Formula  Case  Theory  Remark  E_seg at the most stable site (reference: most stable site in bulk Al, negative = bound) [eV]
H segregated to the Σ11 (113)[1-10] symmetric tilt GB in face-centred cubic Al  solute concentration per unit boundary area: 1.08 nm⁻²  PBEsol  the same calculation in r2SCAN missed its lab check  -0.14